Formula & Space group & Case & Functional & Remark & Result \\
\hline
Ti6AuPd & Pm-3, #200 & - & r2SCAN & - & e-ph coupling constant 0.449; 300 K electron mean free path 2.793 nm \\
Li7TaO6 & R3, #146 & +2.4% uniaxial strain along [0001], other dimensions held & r2SCAN & without LO-TO splitting & highest-frequency Γ mode without LO–TO splitting 741 cm⁻¹ \\
Zn6S3Se2Te & P3m1 & - & r2SCAN & - & lowest zone-center optical phonon frequency (negative if imaginary) 32.56 cm⁻¹ \\
CaNiLiGa & R3m, #160 & on the lattice of SrNiLiGa & LDA & doubtful & Fermi-surface average of vF 4.241 10⁵ m/s \\
BaMgAl3 & I-4m2, #119 & - & HSE06 & - & single-crystal elastic constant C33 91.51 GPa; single-crystal elastic constant C44 49.06 GPa; polycrystalline Poisson's ratio ν (Hill average) 0.186; longitudinal sound speed in the polycrystalline material 5.518 km s⁻¹; transverse acoustic velocity vT in polycrystalline form 3.426 km s⁻¹; Debye temperature (elastic) 384.3 K \\
LuRhAu2 & P4/mmm, #123 & - & PBEsol & - & density of states N(E) averaged over approximately EF ± 0.2 eV 0.140 states/eV per atom; G_VRH 59.74 GPa; VRH-averaged elastic modulus E 159.8 GPa; single-crystal elastic constant C11 236.5 GPa; single-crystal elastic constant C12 112.4 GPa; single-crystal elastic constant C13 138.3 GPa \\
Pt2Au & P-3m1, #164 & - & AM05 & - & computed band gap Eg 0.00 eV \\
ScIn2Ga2N5 & R3m, #160 & - & PBEsol & - & E_form -0.50 eV/atom \\
Hf3Ru2Au & P4/mmm, #123 & - & MACE-MPA-0 (machine-learned potential) & - & lowest zone-center optical phonon frequency (negative if imaginary) 45.89 cm⁻¹ \\
LaMgPd2Zn & I-4m2, #119 & - & SCAN+rVV10 & - & density of states N(E) averaged over approximately EF ± 0.2 eV 0.457 states/eV per atom \\
CaPdNiP2 & I-4m2, #119 & - & LDA & - & density of states N(E) averaged over approximately EF ± 0.2 eV 0.401 states/eV per atom \\
In4AlGaP4Sb2 & P1 & - & PBEsol & - & V/N 26.2 Å^3/atom \\
Ti6Rh2MnCo3 & I4mm, #107 & - & PBEsol & - & incompressibility 191 GPa \\
MgPt2Si & I4/mmm, #139 & - & PBEsol & - & V/N 14.5 Å^3/atom \\
VSn2I6 & C2/m & - & rVV10 & - & hole effective mass mh* harmonically averaged over directions 0.930 m0; G_VRH 7.40 GPa; VRH-averaged elastic modulus E 19.50 GPa; largest local spin magnetic moment μ_spin 2.752 μB; polycrystalline Poisson's ratio ν (Hill average) 0.318 \\
CsRb2InBr3Cl & Pm, #6 & - & PBEsol & - & E_form -1.59 eV/atom \\